Computed values

With DFT-PBEsol, we obtain for ReIr5 in Cmmm (+1.5% biaxial strain in the (001) plane) an electronic DOS in a window of about ±0.2 eV centered on the Fermi energy of 0.789 states/eV per atom, a strain energy of 12.95 meV per atom and a mean in-plane stress (negative in compression) of 9.612 GPa.
With DFT-r2SCAN, we obtain for CuSiAsSe in R3m, No. 160 (on the lattice of CuSiAsS) an electronic DOS in a window of about ±0.2 eV centered on the Fermi energy of 0.069 states/eV per atom.
With OFR2, we obtain for the W-Ir-Ru compound W$_2$IrRu in Cmmm, No. 65 an electronic DOS in a window of about ±0.2 eV centered on the Fermi energy of 0.758 states/eV per atom and an average electron speed at the Fermi level of 5.535 10⁵ m/s.
With DFT-r2SCAN, we obtain for barium platinum tin germanide (BaPtSnGe$_2$) in I4mm, No. 107 an electronic DOS in a window of about ±0.2 eV centered on the Fermi energy of 0.362 states/eV per atom, a directionally averaged bare plasma frequency of 4.967 eV, a ħω_p,ab of 5.355 eV, a c-axis unscreened plasma energy of 4.083 eV, an orientationally averaged ρλ figure of merit of 17.02 10⁻¹⁶ Ω m² and a basal-plane ρλ of 15.13 10⁻¹⁶ Ω m².